Computed values

ωB97X-D3(BJ) run on the reactant complex of the gas-phase protolysis VCl4 + H2O2 → V(OOH)Cl3 + HCl, doublet finished: entropy relative to the separated reactants at 298 K and 1 bar = -147.1 J/(mol K), Hirshfeld partial charge summed over the first reactant's atoms = -0.13 e, net spin population on the first reactant fragment = 0.99
ωB97X-D3(BJ) run on product complex for the gas-phase protonolysis reaction Si(OCH3)3(OH) + H2O → Si(OCH3)2(OH)2 + CH3OH, singlet state finished: entropy relative to the separated reactants at 298 K and 1 bar = -141.0 J/(mol K), Hirshfeld partial charge summed over the first reactant's atoms = 0.04 e
ωB97X-D3(BJ) run on reactant complex (RC) of the silylation MoBr4(g) + Si2Cl6(g) → Mo(SiCl3)Br3(g) + SiBrCl3(g), 2S+1 = 3 finished: entropy relative to the separated reactants at 298 K and 1 bar = -149.0 J/(mol K), Hirshfeld partial charge summed over the first reactant's atoms = -0.02 e, net spin population on the first reactant fragment = 2.00
ωB97X-D3(BJ) (ωB97X-V for some structures) run on the reactant complex of the gas-phase ligand exchange WHBr4 + BH3 → WH2Br3 + BH2Br, doublet finished: entropy relative to the separated reactants at 298 K and 1 bar = -149.1 J/(mol K)
ωB97X-D3(BJ) run on reactant complex (RC) of the protolysis Ti(NH2)3I(g) + NH3(g) → Ti(NH2)4(g) + HI(g), singlet state finished: entropy relative to the separated reactants at 298 K and 1 bar = -138.0 J/(mol K), Hirshfeld partial charge summed over the first reactant's atoms = -0.22 e
ωB97X-D3(BJ) run on reactant complex of the gas-phase protolysis Ir(acac)(cod) + CH3CH(CH3)OH → Ir(CH3CH(CH3)O)(cod) + Hacac, singlet; Hacac: acetylacetone (enol), acac: acetylacetonate, cod: 1,5-cyclooctadiene finished: entropy relative to the separated reactants at 298 K and 1 bar = -168.3 J/(mol K), Hirshfeld partial charge summed over the first reactant's atoms = 0.07 e
ωB97X-D3(BJ) run on reactant complex of the gas-phase abstraction Rh(MeCp)(chd) + O → Rh(cyclo[C(CH2)CHCHCHCH])(chd) + OH, triplet; chd: 1,3-cyclohexadiene finished: entropy relative to the separated reactants at 298 K and 1 bar = -115.6 J/(mol K), additional inter-reactant Rh–O bond distance = 1.77 Å, Mayer bond order (MBO) of the additional Rh–O bond linking the reactants = 1.36, Hirshfeld partial charge summed over the first reactant's atoms = 0.32 e, net spin population on the first reactant fragment = 1.04
ωB97X-D3(BJ) run on prereaction complex for the ligand exchange WH2Cl4(g) + BH3(g) → WH3Cl3(g) + BH2Cl(g), singlet state finished: entropy relative to the separated reactants at 298 K and 1 bar = -154.5 J/(mol K), additional inter-reactant W–B bond distance = 2.39 Å, Mayer bond order (MBO) of the additional W–B bond linking the reactants = 0.50, additional inter-reactant H–B bond distance = 1.39 Å, Mayer bond order (MBO) of the additional H–B bond linking the reactants = 0.36, Hirshfeld partial charge summed over the first reactant's atoms = 0.14 e
ωB97X-D3(BJ) run on the product complex of the gas-phase ligand exchange WCl5 + Ga(CH3)3 → W(CH3)Cl4 + Ga(CH3)2Cl, doublet finished: entropy relative to the separated reactants at 298 K and 1 bar = -169.2 J/(mol K), additional inter-reactant Cl–Ga bond distance = 2.42 Å, Mayer bond order (MBO) of the additional Cl–Ga bond linking the reactants = 0.42, Hirshfeld partial charge summed over the first reactant's atoms = -0.05 e, net spin population on the first reactant fragment = 0.95
ωB97X-D3(BJ) run on the reactant complex of the gas-phase ligand exchange TiH3Cl + BH3 → TiH4 + BH2Cl, singlet finished: entropy relative to the separated reactants at 298 K and 1 bar = -143.9 J/(mol K), additional inter-reactant Ti–B bond distance = 2.10 Å, Mayer bond order (MBO) of the additional Ti–B bond linking the reactants = 0.64, additional inter-reactant Ti–H bond distance = 1.93 Å, Mayer bond order (MBO) of the additional Ti–H bond linking the reactants = 0.29, additional inter-reactant H–B bond distance = 1.27 Å
ωB97X-D3(BJ) run on prereaction complex for the ligand exchange Sc(C2H5)Cl2(g) + Zn(C2H5)2(g) → Sc(C2H5)2Cl(g) + Zn(C2H5)Cl(g), singlet state finished: entropy relative to the separated reactants at 298 K and 1 bar = -206.9 J/(mol K), additional inter-reactant Sc–Zn bond distance = 2.61 Å, Mayer bond order (MBO) of the additional Sc–Zn bond linking the reactants = 0.16, additional inter-reactant Sc–C bond distance = 2.62 Å, Mayer bond order (MBO) of the additional Sc–C bond linking the reactants = 0.19, additional inter-reactant Sc–H bond distance = 2.25 Å
ωB97X-D3(BJ) run on prereaction complex for the ligand exchange HfH(CH3O)3(g) + AlH3(g) → HfH2(CH3O)2(g) + AlH2(CH3O)(g), singlet state finished: entropy relative to the separated reactants at 298 K and 1 bar = -139.8 J/(mol K), additional inter-reactant Hf–Al bond distance = 2.92 Å, Mayer bond order (MBO) of the additional Hf–Al bond linking the reactants = 0.37, additional inter-reactant H–Al bond distance = 1.68 Å, Mayer bond order (MBO) of the additional H–Al bond linking the reactants = 0.56, Hirshfeld partial charge summed over the first reactant's atoms = 0.12 e
ωB97X-D3(BJ) run on product complex for the gas-phase protonolysis reaction Si(OCH3)2(OH)2 + H2O → Si(OCH3)(OH)3 + CH3OH, singlet state finished: entropy relative to the separated reactants at 298 K and 1 bar = -140.8 J/(mol K), Hirshfeld partial charge summed over the first reactant's atoms = -0.02 e
ωB97X-D3(BJ) run on intermediate in the gas-phase formation of Rh(CH3)3 and Al(CH3)2Cl from Rh(CH3)2Cl and Al(CH3)3 via ligand exchange, singlet state, old and new bonds both present finished: entropy relative to the separated reactants at 298 K and 1 bar = -202.8 J/(mol K), additional inter-reactant Rh–Al bond distance = 2.43 Å, Mayer bond order (MBO) of the additional Rh–Al bond linking the reactants = 0.38, additional inter-reactant Rh–C bond distance = 2.59 Å, Mayer bond order (MBO) of the additional Rh–C bond linking the reactants = 0.18, Hirshfeld partial charge summed over the first reactant's atoms = -0.08 e
ωB97X-D3(BJ) (ωB97X-V for some structures) run on reactant-complex minimum on the gas-phase potential energy surface for the oxidative addition Ru(CO)3 + SiHCl3 → RuH(SiCl3)(CO)3, singlet state finished: entropy relative to the separated reactants at 298 K and 1 bar = -166.2 J/(mol K)
ωB97X-D3(BJ) run on reactant complex of the gas-phase abstraction Ru(acac)3 + OH → Ru(CH3C(O)CHC(CH2)O)(acac)2 + H2O, triplet; acac: acetylacetonate finished: entropy relative to the separated reactants at 298 K and 1 bar = -131.5 J/(mol K), additional inter-reactant C–O bond distance = 2.34 Å, Mayer bond order (MBO) of the additional C–O bond linking the reactants = 0.21, Hirshfeld partial charge summed over the first reactant's atoms = 0.17 e, net spin population on the first reactant fragment = 1.21
ωB97X-D3(BJ) run on reactant complex (RC) of the protolysis W(CH3O)Cl4(g) + CH3OH(g) → W(CH3O)2Cl3(g) + HCl(g), spin multiplicity 2 finished: entropy relative to the separated reactants at 298 K and 1 bar = -155.6 J/(mol K), Hirshfeld partial charge summed over the first reactant's atoms = -0.23 e, net spin population on the first reactant fragment = 1.00
ωB97X-D3(BJ) run on reactant complex of the gas-phase insertion Ti(N(CH3)2)2Cl2 + SiF2 → Ti(N(CH3)2)2(SiClF2)Cl, singlet state finished: entropy relative to the separated reactants at 298 K and 1 bar = -177.2 J/(mol K), additional inter-reactant Ti–F bond distance = 2.38 Å, Mayer bond order (MBO) of the additional Ti–F bond linking the reactants = 0.19, Hirshfeld partial charge summed over the first reactant's atoms = 0.12 e
ωB97X-D3(BJ) run on reactant complex of the gas-phase oxidative addition Rh(EtCp) + HI → RhH(EtCp)I, 2S+1 = 3 finished: entropy relative to the separated reactants at 298 K and 1 bar = -129.4 J/(mol K), Hirshfeld partial charge summed over the first reactant's atoms = -0.14 e, net spin population on the first reactant fragment = 1.92
ωB97X-D3(BJ) run on reactant-complex minimum on the gas-phase potential energy surface for the oxidative addition Pt(CH3)2(CO) + CH3OH → PtH(CH3O)(CH3)2(CO), singlet state finished: entropy relative to the separated reactants at 298 K and 1 bar = -159.3 J/(mol K), Hirshfeld partial charge summed over the first reactant's atoms = -0.17 e
ωB97X-D3(BJ) run on reactant complex of the gas-phase ligand exchange PtH(MeCp)(CH3)2 + BH3 → PtH2(MeCp)(CH3) + BH2CH3, singlet state finished: entropy relative to the separated reactants at 298 K and 1 bar = -150.5 J/(mol K), additional inter-reactant Pt–B bond distance = 2.59 Å, Mayer bond order (MBO) of the additional Pt–B bond linking the reactants = 0.20, additional inter-reactant H–B bond distance = 1.48 Å, Mayer bond order (MBO) of the additional H–B bond linking the reactants = 0.32, Hirshfeld partial charge summed over the first reactant's atoms = 0.35 e
ωB97X-D3(BJ) run on reactant complex of the gas-phase oxidative addition Ir(hfac)(CO)2 + N2H4 → Ir(hfac)(NH2)2(CO)2, singlet; hfac: hexafluoroacetylacetonate finished: entropy relative to the separated reactants at 298 K and 1 bar = -147.4 J/(mol K), Hirshfeld partial charge summed over the first reactant's atoms = -0.25 e
ωB97X-D3(BJ) run on reactant complex of the gas-phase oxygen transfer Rh(EtCp) + N2O → RhO(EtCp) + N2, 2S+1 = 3 finished: entropy relative to the separated reactants at 298 K and 1 bar = -140.4 J/(mol K), additional inter-reactant Rh–N bond distance = 2.05 Å, Mayer bond order (MBO) of the additional Rh–N bond linking the reactants = 0.26, Hirshfeld partial charge summed over the first reactant's atoms = -0.02 e, net spin population on the first reactant fragment = 1.88
ωB97X-D3(BJ) run on reactant complex of the gas-phase abstraction Sc(Me-amd)3 + H → Sc(CH3NC(CH3)NCH2)(Me-amd)2 + H2, doublet; Me-amd: N,N'-dimethylacetamidinate finished: entropy relative to the separated reactants at 298 K and 1 bar = -68.0 J/(mol K), Hirshfeld partial charge summed over the first reactant's atoms = -0.02 e, net spin population on the first reactant fragment = 0.15